Computed values

Nb3WS8 (R-3m) was studied in SCAN+rVV10 (remark: doubtful: it includes the strain energy of another functional's geometry), where its mixing enthalpy with respect to R-3m NbS2 and R-3m WS2 equals 8.552 meV atom⁻¹.